DFT results

Formula & Symmetry & Functional & Remark & Mixing energy relative to Sn$_{2}$CdS$_{3}$ and Sn$_{2}$CdTe$_{3}$ in the I4/mmm structure [meV atom⁻¹] \\
\hline
Sn4Cd2Te3S3 & Amm2 & HISS & doubtful: the cell and its end members may not have kept one structure & 70.58 \\